Simulation summary

TPSS run on ordered CrFe2Al0.5Ga0.5 [#115] (remark: doubtful: it includes the strain energy of another functional's geometry) finished: mixing enthalpy with respect to F-43m CrFe2Al and F-43m CrFe2Ga = 42.27 meV per atom